Simulation summary

r2SCAN gives Mg on Si's site next to interstitial Cu in alpha-quartz SiO2 in P3221 (in its lowest form at each charge) (remark: not checked against measurements) a relaxation volume for q = -1, E_F at the VBM of 28.5 Å^3, a charge-state -1 relaxation volume, Fermi level pinned to the conduction band edge of 13.6 Å^3, a formation energy shift per percent of tensile biaxial (001) strain, q = -1, at E_F = E_V of -149 meV/%, a strain sensitivity of the defect formation energy under [100] uniaxial tensile stress, signed minimum over orientations (q = -1, Fermi level at VBM) of -94 meV/% and an upper limit over orientations of the formation energy vs. tensile strain slope, uniaxial stress along [100], charge -1, Fermi energy at the valence band edge of -12 meV/%.